Calculated properties

Tl2MnFeCl6 in C2/m, no. 12 was studied in r2SCAN+U+rVV10 shifted to the HSE06 gap, where its refractive index in the long-wavelength limit equals 2.00, its high-frequency dielectric constant equals 3.99, its RI at 589 nm equals 2.05, its Δn (long-wavelength limit) equals 0.019, its optical anisotropy Δn (589 nm) equals 0.023 and its νd equals 27.

Within r2SCAN+rVV10, NaCu2SbCl6 in R-3 is found to have a principal component of the electric field gradient at the chlorine site of -10.2 ×10²¹ V/m², a chlorine electric field gradient (EFG) asymmetry parameter of 0.95, an absolute value of eQV_zz/h at the chlorine nucleus of 20.1 MHz and a highest nuclear quadrupole resonance frequency of chlorine of 11.5 MHz.